Computed values

hexagonal LuCuAl(101̄0) surface [P6̄2m, no. 189], 12.1 Å film; r²SCAN+SOC; work function φ: 3.4 eV
In3AlSb4 [C2]; HSE06; calculated largest energy gap near the Fermi level: 0.719 eV; calculated occupied-unoccupied gap: 0.719 eV
orthorhombic LuVO₃ [Pnma, no. 62]; r²SCAN; atomic volume: 11 Å³ per atom
trigonal Li₂PbF₆(112̄0) surface [P3̄1m, no. 162], 7.6 Å film; r²SCAN; ionization potential: 8.2 eV
TiMnAl2 [P4/mmm], (110) surface, 5.9 Å film; PBEsol; work function φ: 4.3 eV
trigonal MgZn₅Te₆ [P3m1, no. 156], point defect Al_Zn (site 2 of 5), 1 in 15; LDA (remark: doubtful); M_tot per cell: 0.000 Bohr magnetons; maximum spin magnetic moment on a single atom: 0.000 Bohr magnetons
monoclinic La₃Rh₂In₃(010) surface [C2/m, no. 12], 11.9 Å film; HSE06; electronic density of states near the Fermi level (within about 0.2 eV): 0.547 states/eV per atom
Y2ScIn3Se6 [C2/m], (010) surface, 6.0 Å film; r²SCAN; calculated band-gap energy: 0.5 eV
hexagonal Tl₃OAt(112̄0) surface [P6₃/mmc, no. 194], 10.8 Å film; PET-MAD-S 1.6 (machine-learned potential); surface energy γ: 0.1 J/m2
rhombohedral YCu₃Se₃ [R3̄, no. 148]; DD-r²SCANH; calculated largest energy gap near the Fermi level: 1.960 eV; calculated occupied-unoccupied gap: 1.960 eV [experiment: YCu3Se3 (trigonal, P-3): band gap 0.88 eV (thermal gap from conductivity)]
monoclinic Ca₂NiSn₂ [C2/m, no. 12], point defect As_Sn (9-fold site), 1 in 12; PBEsol; electronic density of states near the Fermi level (within about 0.4 eV): 0.511 states/eV per atom
TiPt6Ga [P4/mmm], Au substituting for Pt (next to 2 Ga, 8 Pt and 2 Ti), 1 in 24; r²SCAN; electronic density of states near the Fermi level (within about 0.4 eV): 0.435 states/eV per atom
D024 TiPt₃(0001) surface [P6₃/mmc, no. 194], 6.7 Å film; PBEsol; calculated band-gap energy: 0.0 eV
tetragonal Mg₄PdAl(100) surface [I422, no. 97], 6.7 Å film; r²SCAN+rVV10 (remark: doubtful); electronic density of states near the Fermi level (within about 0.2 eV): 0.415 states/eV per atom
monoclinic VMo₆ [C2/m, no. 12]; BEEF-vdW; electronic density of states near the Fermi level (within about 0.4 eV): 0.616 states/eV per atom
triclinic HgGaAlS₃Se [P1, no. 1]; r²SCAN; calculated largest energy gap near the Fermi level: 2.008 eV; calculated occupied-unoccupied gap: 2.008 eV
orthorhombic Zr₅In(010) surface [Cmmm, no. 65], 13.6 Å film; HISS; electronic density of states near the Fermi level (within about 0.2 eV): 1.138 states/eV per atom
SnGe5Si8 [Imm2]; r²SCANh; calculated largest energy gap near the Fermi level: 0.672 eV; calculated occupied-unoccupied gap: 0.672 eV
trigonal NbSnS₂Se₂ [P3̄m1, no. 164]; r²SCAN+D3(BJ); unit-cell edge length a: 3.582 Å; lattice parameter c: 12.09 Å
tetragonal IrRh₃(100) surface [I4/mmm, no. 139], 7.6 Å film; HSE06 (remark: doubtful: it includes the strain energy of another functional's geometry); surface energy γ: 3.0 J/m2
monoclinic YScN₂ [P2/m, no. 10], point defect C_N (site 2 of 4), 1 in 12; r²SCAN; substitution energy E_sub: 4.0 eV
monoclinic Ba₂SiS₄ [P2₁/m, no. 11], point defect V_Ba⁰ (11-fold site), 28-atom cell; TASK; M_tot per cell: 2 Bohr magnetons; maximum spin magnetic moment on a single atom: 0.218 Bohr magnetons
Zr3Ru2Si4 [C2/m]; r²SCAN; unit-cell edge length a: 10.17 Å; cell length b: 4.016 Å; lattice parameter c: 7.715 Å; D_calc: 6.606 g/cm3; mean NN distance: 2.483 Å; conventional unit cell angle β: 110.3 deg
hexagonal BaMg₆Ga₄ [P6̄m2, no. 187], point defect V_Mg⁰ (12-fold site), 33-atom cell, from the pure elements; r²SCAN; formation energy: 0.6 eV